Computed values

crystal, space group, case, method, remark, result, experiment
zinc sulfide, P6₃mc, "+3% equibiaxial strain in (0001), other strain components zero", PBEsol0, -, calculated minimum direct energy gap 3.534 eV, "unstrained ZnS (zinc-blende, F-43m): band gap 3.67 eV (298 K, direct, optical absorption)"
Au₂Tl₂I₃Br₅, P1, -, DFT (LDA), -, calculated minimum direct energy gap 0.545 eV, -
Ca₃MgPSbI₂, Pm, using the Ca₃MgPAsI₂ cell parameters, DFT-PBEsol, -, calculated minimum direct energy gap 0.590 eV, -
ScGa₂N₃, Immm, -, LAK, -, calculated minimum direct energy gap 2.373 eV, -
Ba₂CaTe₃, P3̄m1, -, DFT-HSE06, -, calculated minimum direct energy gap 2.884 eV, -
Ti₂N₂O, I4/mmm, using the Zr₂N₂O cell parameters, DFT (LDA), -, calculated minimum direct energy gap 1.006 eV, -
ScAl₃N₄, Amm2, at p = 4 GPa, DFT-HSE06, -, calculated minimum direct energy gap 4.429 eV, -
GaAlSb2, R3m, -1.2% biaxial strain in the (0001) plane, DFT-HSE06, -, calculated minimum direct energy gap 1.133 eV, -
InGa₃P₃As, R3m, using the InGa₃P₃Sb cell parameters, DFT-HSE06, -, calculated minimum direct energy gap 1.197 eV, -
In2Al4AsSb5, P3m1, -, DFT-HSE06, -, calculated minimum direct energy gap 0.460 eV; harmonic mean of the directional hole effective masses 0.167 m_0, -
KHg₂InSe₄, I222, shear strain of +3% between the [100] and [010] directions, DFT-HSE06, -, calculated minimum direct energy gap 2.392 eV, -
Na₂LaTlI₆, R3, -, vdW-DF, -, calculated minimum direct energy gap 2.511 eV, -
Na2LiBi, P63/mmc, -, HSEsol, -, calculated minimum direct energy gap 0.479 eV, -
TeS2, C2, +3.6% biaxial strain in the (100) plane, evGW0@PBEsol, -, calculated minimum direct energy gap 1.623 eV, -
wurtzite beryllium sulfide, -, -, optB86b-vdW, -, calculated minimum direct energy gap 5.165 eV, -
YKSTe, R3m, -, DFT-HSE06, -, calculated minimum direct energy gap 2.841 eV, -
RbC₂N₂Br, C2/m, using the KC₂N₂Br cell parameters, DFT-r2SCAN, -, calculated minimum direct energy gap 5.904 eV, -
Mg₅SSe₄, Immm, -, B1WC, -, calculated minimum direct energy gap 2.802 eV, -
MgZn₂S₃, P31m, -, GW (G₀W₀@r2SCAN), -, calculated minimum direct energy gap 4.050 eV, -
BaMg₂O₃, Immm, -, DD-r2SCANH, -, calculated minimum direct energy gap 6.150 eV, -
Mg4ZnO5, I4/mmm, "+2.4% biaxial strain in the (001) plane, other dimensions held", DFT-HSE06, -, calculated minimum direct energy gap 5.086 eV, -
Li₂CdSnSe₂Te₂, C2, -, B3PW91, -, calculated minimum direct energy gap 2.130 eV, -
InAl3Sb4, P-43m, at 3 GPa, GW (G₀W₀@HSE06), -, calculated minimum direct energy gap 1.592 eV, -
potassium hexafluorotantalate, Fm3̄m, using the TlTaF₆ cell parameters, DFT-r2SCAN, -, calculated minimum direct energy gap 7.224 eV, -
mercury gallium selenide, P4̄2m, -, DFT-HSE06, -, calculated minimum direct energy gap 1.588 eV, "HgGa2Se4 (thiogallate, I-4): smallest direct gap 1.95 eV (300 K, optical)"
Ga₂Al₂AsP₃, P3m1, -, DFT-r2SCAN, -, calculated minimum direct energy gap 1.794 eV, -
RbCs₂As, Fm3̄m, -, revPBE0, -, calculated minimum direct energy gap 1.900 eV, -
CdSn₃O₄, Amm2, "+2% equibiaxial strain in (001), other strain components zero", HSE06+D3(BJ), doubtful, calculated minimum direct energy gap 1.954 eV, -
AlSbO4, Cmmm, -, r2SCAN0, -, calculated minimum direct energy gap 4.951 eV, -
C4N6, Cmce, at 2 GPa, GLLB-SC, -, calculated minimum direct energy gap 2.642 eV, -
PbZn₃Se₃Te, P3m1, using the CdZn₃Se₃Te cell parameters, DFT-PBEsol, -, calculated minimum direct energy gap 0.701 eV, -
YInF₆, Fm3̄m, -, DFT (LDA), -, calculated minimum direct energy gap 6.075 eV, -